First-principles data

Crystal  System  Theory  Remark  Reaction energy for adsorption (negative if exothermic) [eV]
clean GaAs(110)  reaction InCl(g) → InCl* (adsorption of a growth species), 1.35 nm² cell  ωB97M-V//r2SCAN+rVV10  not checked against measurements  -1.42